Simulation summary

* Cd2Hg2Se3S (C2): vdW-DF3-opt2 volume 28.5 Å³/atom
* IrSiGe (Pmn2₁): DFT (LDA) energy of formation -0.34 eV/atom
* Rb₂LaBiS₄ (P2/m): DFT-PBEsol volume 28.9 Å³/atom
* Ni5Cu (P4/mmm): DFT-PBEsol net moment 0.46 μB/atom
* MgScAlO4 (R3m): MACE-MPA-0 (machine-learned potential) energy of formation -3.24 eV/atom
* Ag3AuSe2 (R32), +2% uniaxial strain along [11-20], other dimensions held: DFT-PBEsol lowest optical phonon at the zone centre (negative if imaginary) 52.05 cm⁻¹
* N₂S₃O₂ (C2/c): HSE12 computed band gap 2.46 eV
* PtTiGeSi (Pmn21): MACE-MPA-0 (machine-learned potential) volume 16.2 Å³/atom
* La₅Ag (P4/mmm): r2SCAN+rVV10 energy of formation -0.08 eV/atom
* Ba₂CrNbO₆ (Fm3̄m): LAK (remark: not the ground state; doubtful: it includes the strain energy of another functional's geometry) energy of formation -3.11 eV/atom
* ordered Ge₀.₅Si₂.₅C (P3m1): DFT-PBEsol (remark: without LO-TO splitting) top optical phonon 705 cm-1
* TaAu₅ (P6̄2m): r2SCAN+SOC density of states within about 0.2 eV of the Fermi level 0.344 states/eV per atom
* NbReSeTe3 (P3m1): MS2 (remark: doubtful: it includes the strain energy of another functional's geometry) energy of formation -0.29 eV/atom
* Ag2InGaGeO6 (C2): PBEsol+D3(BJ) (remark: doubtful: it includes the strain energy of another functional's geometry) energy of mixing from Ag2In2GeO6 and Ag2Ga2GeO6 in the C2/m structure 5.592 meV/atom
* ordered MgTe₀.₇₅S₀.₂₅ (P4̄3m): vdW-DF2 (remark: doubtful) hole mass (harmonic mean over directions) 0.676 m_e
* LiPbF3 (R3m): HSE06+BSE refractive index at 589 nm with excitons 2.004
* Li₂H₆PtO₆ (P3̄), under biaxial strain of -2.25% in the (0001) plane: MACE-MPA-0+D3(BJ) (machine-learned potential) energy relative to the unstrained cell 2.823 meV/atom, mean in-plane stress, positive in tension -2.849 GPa
* Pd3B2 (R-3c): DFT-PBEsol energy of formation -0.19 eV/atom
* Zn₂SiO₄ (I4̄2m), uniaxial strain ∥ [001]: +0.5%: DFT-r2SCAN lattice constant a 4.726 Å, lattice constant c 7.739 Å, density 4.282 g/cm³, mean distance to the nearest neighbour 1.730 Å, shortest distance from Zn to its first shell of neighbours 1.974 Å, longest distance from Zn to its first shell of neighbours 1.974 Å; vs experiment: unstrained Zn2SiO4 (willemite, R-3): density = 4 g/cm³ (specific gravity)
* CuAlSn (F-43m): DFT-PBEsol density of states within about 0.2 eV of the Fermi level 0.303 states/eV per atom, mean Fermi velocity 10.41 10⁵ m/s, shear modulus (Hill average) 32.07 GPa, Young's modulus (Hill average) 85.60 GPa, elastic constant C11 126.2 GPa, elastic constant C12 66.29 GPa
* RuNiCuAl₃ (Amm2): DFT-HSE06 energy of formation -0.44 eV/atom
* zinc-blende GaBi (F-43m): PET-OMAD-S (machine-learned potential) shear modulus (Hill average) 15.28 GPa, Young's modulus (Hill average) 40.56 GPa, elastic constant C11 50.92 GPa, elastic constant C12 33.29 GPa, elastic constant C44 22.08 GPa, highest zone-centre vibration of the computed cell 174.2 cm⁻¹
* SrPb₅Te₆ (C2/m), P = 4.5 GPa: optB88-vdW computed band gap 0.95 eV
* Hf₂SnS₃Se₃ (R3), using the Hf₂TiS₃Se₃ cell parameters: rVV10 lowest optical phonon at the zone centre (negative if imaginary) 47.24 cm⁻¹
* SmNi₂P₂ (Fmmm): DFT-PBEsol density of states within about 0.4 eV of the Fermi level 1.724 states/eV per atom, largest spin moment on one atom 5.417 μB
* Li3Ga (Fm-3m), -3.6% biaxial strain in the (110) plane: MS2 volume 14.8 Å³/atom
* LaAg₂InO₄ (P3̄m1): DFT-r2SCAN lowest optical phonon at the zone centre (negative if imaginary) 23.32 cm⁻¹
* MgAg₂SiTe₄ (I4̄): DFT-r2SCAN lowest optical phonon at the zone centre (negative if imaginary) 26.71 cm⁻¹, mean electronic relative permittivity 7.918, long-wavelength refractive index (mean over directions) 2.814
* ordered Sr₀.₅Ca₀.₅IrFeGe₂ (C222): DFT-r2SCAN mean distance from Sr to its 16 nearest neighbours 3.303 Å
* Cd₃SeTe₂ (I4̄m2): DFT-r2SCAN lattice constant a 4.546 Å, lattice constant c 19.17 Å, density 5.628 g/cm³, mean distance to the nearest neighbour 2.758 Å, mean distance from Cd to its 4 nearest neighbours 2.780 Å
* SbSCl (P3m1): r2SCAN+D3(BJ) computed band gap 1.44 eV
* HfAuZn₂ (F4̄3m): DFT (LDA) density of states within about 0.2 eV of the Fermi level 0.324 states/eV per atom, mean Fermi velocity 7.110 10⁵ m/s